Calculated properties

Mg₂SeTe [P3m1], at 6 GPa | PET-OMAD-S (machine-learned potential) | lowest zone-centre optic mode frequency (negative when imaginary) 24.96 cm⁻¹
Cu₂SnS₃ (dicopper tin trisulfide) [Imm2], +1% biaxial strain in the (001) plane | DFT (r2SCAN) | maximum first-shell S–neighbour separation r_max 2.518 Å | relative change in the (001) interplanar spacing -1.300 %
FrInSe₂ [R3̄m] | PET-MAD-S 1.6+D3(BJ) (machine-learned potential) | elastic modulus C44 20.64 GPa | VRH Poisson's ratio 0.285 | speed of sound (longitudinal, polycrystalline) 3.201 km/s | polycrystalline shear wave velocity 1.757 km/s | Debye temperature from elastic constants 186.3 K
SrMo2Si2C [P4/mmm] | r2SCAN+SOC | density of states N(E) averaged over approximately EF ± 0.4 eV 0.422 states/eV per atom
In₄Al₃As₂Sb₅ [R3m], +3% uniaxial strain along [0001] | DFT (PBEsol) | energy relative to the unstrained structure 6.917 meV per atom | applied uniaxial stress (σ > 0 for tension) 2.442 GPa
HgGa₄P₄Se [R3m] | DFT (r2SCAN) | volume per atom 22 A^3/atom
Cs2Li2SeTe [P4mm] | AM05 | electron effective mass 0.26 m0
Ca₄TaNbN₆ [C2] | HISS | volume per atom 13 A^3/atom
Ba₂Au [I4/mmm] | DFT (r2SCAN) | lowest zone-centre optic mode frequency (negative when imaginary) 49.09 cm⁻¹
LuSb2O4Cl [P4/mmm], +2.4% biaxial strain in the (100) plane, other dimensions held | LC-ωPBE | computed band gap Eg 6.4 eV
GaGeSb₂ [R3̄m] | PET-OMat-S (machine-learned potential) | E_f 0.1 eV atom⁻¹
Ir₂SnGeTe₈ [P1̄] | DFT (r2SCAN) | speed of sound (longitudinal, polycrystalline) 2.898 km/s | polycrystalline shear wave velocity 1.515 km/s | Debye temperature from elastic constants 167.0 K